Calculated properties

transition-state theory on ωB97M-V//r²SCAN+rVV10 run on β-Si3N4(0001) with 6.0 OH and 6.0 NH per nm², reaction Ru(tmm)(CO)3 → Ru(tmm)(CO)2* + CO (Ru(tmm)(CO)3 = tricarbonyl(trimethylenemethane)ruthenium) at a full inhibitor layer of (dimethylamino)trimethylsilane (bound by SiMe3(NMe2) + H* → SiC3H9* + C2H7N; 2.0 per nm²), 1.50 nm² cell, gas at 10 Pa (remark: not checked against measurements; a higher saddle may lie on the way; an unconfirmed saddle; the slab has a lower form; with estimated vibrations) finished: log10 of the net rate per site in s⁻¹ at 150 °C, ignoring competing reactions = -26.0, log10 of the net rate per site in s⁻¹ at 250 °C, ignoring competing reactions = -21.1, log10 of the net rate per site in s⁻¹ at 350 °C, ignoring competing reactions = -17.7
ωB97X-D3(BJ) run on transition state for the gas-phase ligand-exchange reaction SiCl(CH3)3 + Al(CH3)3 → Si(CH3)4 + Al(CH3)2Cl, on the singlet potential energy surface finished: absolute value of the imaginary frequency = 255 cm⁻¹, Hirshfeld group charge Q of the atoms originating from the first reactant = 0.12 e
ωB97M-V//ωB97X-D3(BJ) run on gas-phase dissociation Hf(NEtMe)4⁺ → Hf(NEtMe)3⁺ (rearranged) + NEtMe (remark: not checked against measurements) finished: dissociation energy at 0 K = 2.12 eV
r²SCAN+rVV10 run on wurtzite GaN with Be on 16.7% of the cation sites and Sn on 16.7% of the cation sites, stress-free, one quasi-random Ga32Be8Sn8N48 cell finished: mass density = 6.033 g/cm3, effective polar phonon frequency (⊥ c) = 531 cm⁻¹, effective IR-active phonon frequency for E ∥ c = 511 cm⁻¹